Task: estimate the r2SCAN+U result for CeLi2RbBr6 (space group R-3).
Answer: Li–Br nearest-neighbor distance 2.74 Å, Ce–Br nearest-neighbor distance 2.92 Å and Rb–Br nearest-neighbor distance 3.46 Å

Q: What does r²SCAN give for SnPd2Y (space group P2_1/m)?
A: The bare plasma frequency ωpl is 4.50 eV, the r.m.s. Fermi speed is 6.06 ×10⁵ m/s, the ρ·λ is 15.6 ×10⁻¹⁶ Ω m², the lowest Drude plasma frequency is 4.13 eV, the maximum plasma frequency is 4.83 eV and the figure of merit ρλ along the optimal transport axis is 13.6 ×10⁻¹⁶ Ω m².

Q: What does r²SCAN give for Pt3Ru3Ta2 (space group Pmmm)?
A: The average QTAIM atomic volume of Ta is 11.9 Å³, the average QTAIM atomic volume of Ru is 14.7 Å³ and the average QTAIM atomic volume of Pt is 17.1 Å³.

Task: estimate the r²SCAN result for AlCu2Ca2 (space group C2/c).
Answer: imaginary part of the dielectric constant due to interband transitions at 0.5 eV 83, imaginary part of the dielectric constant due to interband transitions at 0.75 eV 56, imaginary part of the dielectric constant due to interband transitions at 1 eV 36, imaginary part of the dielectric constant due to interband transitions at 1.25 eV 27, imaginary part of the dielectric constant due to interband transitions at 1.5 eV 20 and imaginary part of the dielectric constant due to interband transitions at 2 eV 11